| compound | symmetry | system | theory | result |
|---|---|---|---|---|
| HfTe2Cl2 | C2/m, no. 12 | (1 1 0) facet, film thickness 10.7 Å | DFT (PBEsol) | E_vac − EF 5.1 eV |
| Rb2CuF5 | P4/mmm, no. 123 | V_F^{0} (5-fold site), 32-atom supercell | r²SCAN+D3(BJ)-ATM | M_tot per cell 1 Bohr magnetons; largest on-site spin moment 1.155 Bohr magnetons |
| Rb4BeP2 | R-3m, no. 166 | (11-20) facet, film thickness 14.4 Å | mBEEF | ionization energy 2.6 eV |
| Ta2V3W | R-3m, no. 166 | neutral vanadium antisite on the W site, 24-atom supercell | DFT (PBEsol) | D(E) averaged from about 0.4 eV below to about 0.4 eV above EF 0.950 states/eV per atom |
| Sc2RuPd | P4/mmm, no. 123 | - | DFT (PBEsol) | lowest optical-branch frequency at the BZ center (negative for an imaginary mode) 130.5 1/cm |
| Sr2AlIn | Cm, no. 8 | - | PET-OMat-S (machine-learned potential) | volume 39 Å³ per atom |
| TaNbRu4Co2 | Pmm2, no. 25 | Zr_Ta, 1 of 4 replaced | hybrid DFT (HSE06) | D(E) averaged from about 0.4 eV below to about 0.4 eV above EF 0.723 states/eV per atom |
| AgH4WNS4 | I-4, no. 82 | - | mBJ | lowest photon energy hν with α ≥ 10 μm⁻¹ 2.286 eV; spectral reflectance at 589 nm 25.13 %; real refractive index (589 nm) 3.010; extinction coefficient κ (λ = 589 nm) 0.029; real refractive index (193 nm) 1.803; extinction coefficient κ (λ = 193 nm) 1.146 |